(110) MgPd5Al4 surface in P4/mmm, t_film = 8.6 Å by rev-vdW-DF2 (remark: doubtful: it includes the strain energy of another functional's geometry) => surface formation energy 1.39 J/m2
Ba2Mn2As2O in C2/m, neutral O vacancy, supercell of 28 atoms by DD-r2SCANH => theoretical max. energy gap near EF 1.138 eV, theoretical gap between the highest occupied and lowest unoccupied levels 1.138 eV, net spin magnetic moment per cell 0.000 μB, maximum atom-resolved spin moment 4.405 μB
TaNb5W4Mo2 in I4mm by r2SCAN => near-Fermi-level density of states (DOS, window half-width ≈ 0.4 eV) 0.717 states/eV per atom, formation energy referenced to the P4/mmm phases of Ta3W2Mo and Nb3W2Mo -0.516 meV/atom
(11-20) La2CoAlO6 surface in R-3, t_film = 8.0 Å by BLYP => electron affinity 4.34 eV